r2SCAN+rVV10 run on vacuum-separated Hf₀.₅Zr₀.₅O₂ (100) slab containing 6 cation planes and constructed from the non-centrosymmetric orthorhombic structure (space group Pca2_1), P along c, Hf and Zr ordered on alternate planes, Cl substituted for 1 O per 26 Å² on each face, 2 Cl per O removed (remark: not checked against measurements; the k-mesh can miss a band edge) finished: electron affinity (from the bulk band edge, polarization's positive face) = 4.52 eV, electron affinity (from the bulk band edge, polarization's negative face) = 4.84 eV
LAK on r2SCAN geometries run on amorphous phase of In-Ga-Zn-O with 1:1:2 cation stoichiometry, Zn atom (bonded to 3 O and 1 H; to 4 O without the defect; 1.77 Å from the defect) at an O vacancy holding one H (charge +1; as H on metal; the missing O was bonded to 1 Ga and 2 Zn; nearest metals Ga at 1.8 Å, Zn at 2.0 Å, Zn at 2.5 Å, Zn at 3.5 Å and Zn at 3.7 Å) (remark: such values missed their lab check; a learned potential made the glass) finished: quadrupole coupling C_Q of ⁶⁷Zn = -24.8 MHz
HSE06 ΔSCF on r2SCAN+rVV10 geometries run on bare amorphous InGaZnO4, In atom (in C4H10In; bonded to 2 C, and to 2 O of the surface) of reacted InEt3 (split into C4H10In (on O) and C2H5 (on In)), coverage 0.86 per nm² (remark: not checked against measurements; one small patch, and a learned potential made the glass; other products may be lower) finished: core-level In 3d5/2 binding-energy shift (relative to In bonded to 3 C in gaseous InEt3) = 0.11 eV
r2SCAN+rVV10//rev-vdW-DF2 run on HCOOH* + I* -> HCOO* + HI* on Cu (111) (remark: the same calculation in rev-vdW-DF2 missed its lab check; the top lies below the separated reactants or products) finished: activation barrier from the separately adsorbed reactants = 1.23 eV
r2SCAN+rVV10 run on one Mg atom on a free-standing 1H-MoSe₂ monolayer with a top-bottom Se vacancy pair at the closest possible separation, adsorbed state, relaxed finished: Bader charge of Mg = 1.53 e, Hirshfeld moment of Mg = 0.00 μB, net spin moment = 0 μB, shortest Mg-Mo distance = 2.73 Å
r²SCAN run on As substituting for Si at the Σ5 (310)[001] symmetric tilt grain boundary in diamond-cubic Si, substituting on the most compressed Si site, charge 0, one solute atom per 0.94 nm² (remark: not checked against measurements; a carrier is delocalized, so it depends on the cell's size) finished: segregation energy from a substitutional site in bulk Si (negative if bound) = -0.08 eV
HSE06 run on c-boron nitride, Cl_N finished: emission width at 300 K (hole capture at charge +1) = 0.78 eV
HSE06 on r2SCAN+rVV10 geometries run on t-ZrO₂ (110) slab in vacuum (P42/nmc, 2 cation layers), H₂O adsorbed on both surfaces at 2 per 26 Å² each, indexed to lattice parameters 3.6, 3.6 and 5.2 Å (remark: the same calculation in r2SCAN+rVV10 missed its lab check) finished: surface energy (mean of both faces, relative to the crystal and free H2O at 0 K) = -0.11 J/m²